Simulation summary

[r²SCAN+D3(BJ)] CsPbBr2Cl (P4/mmm) (remark: doubtful: the cell and its end members may not have kept one structure): mixing enthalpy with respect to Pm-3m CsPbCl3 and Pm-3m CsPbBr3 = 1.109 meV/atom
[PET-OMAD-S (machine-learned potential)] CsPbBrCl2 perovskite (No. 123) (remark: doubtful: the cell and its end members may not have kept one structure): mixing enthalpy with respect to Pm-3m CsPbCl3 and Pm-3m CsPbBr3 = 1.843 meV/atom